First-principles data

compound	symmetry	functional	DOS within ~0.2 eV of E$_{F}$ [states/eV per atom]
tetragonal Co$_{2}$Ge$_{2}$Pd	P4/mbm, #127	HSE06 hybrid DFT	0.389